Simulation summary

According to GGA-PBEsol, Ge7C (space group Pmm2) has a bulk modulus B_0 of 81 GPa.